First-principles data

crystal & space group & system & method & remark & result \\
\hline
YTaAl & P4/nmm & - & GGA-PBEsol & - & polarization-averaged intraband plasma energy 3.455 eV; ħω_p,ab 3.982 eV; free-carrier plasma energy in the c direction 2.024 eV; (ρλ)_avg over directions 17.27 10⁻¹⁶ Ω m²; ab-plane ρ × λ 13.44 10⁻¹⁶ Ω m²; product of resistivity and electron mean free path along the c direction 40.15 10⁻¹⁶ Ω m² \\
CsPtO6I & P312 & - & r2SCAN+D3(BJ)-ATM & - & CBM effective mass 1.56 m0 \\
Hf$_2$VMo$_2$ & R$\bar{3}$m & uniaxially strained by +3.6% along [11$\bar{2}$0] & r2SCAN meta-GGA & - & V/N 17.5 Å³/atom \\
MoNiAl$_2$ & P4/mmm & - & HSE06 hybrid DFT & doubtful: differences from other cells or methods may come from unequal k-meshes, smearings or other settings; without LO-TO splitting & highest optical phonon frequency at Γ 401 cm⁻¹ \\
Hf$_3$Pb & Cmcm & - & SevenNet-0 (machine-learned potential) & doubtful & E$_f$ -0.02 eV per atom \\
SrIrF6 & R-3 & - & LDA+SOC & - & magnetization M 0.05 μB/atom \\
Ti$_4$Ta$_4$SiGe$_3$ & Amm2 & under biaxial strain of -1.2% in the (100) plane & r2SCAN meta-GGA & without LO-TO splitting & highest optical phonon frequency at Γ 384 cm⁻¹ \\
CoZnSn2O6 & R3 & - & HSE06 hybrid DFT & - & magnetization M 0.30 μB/atom \\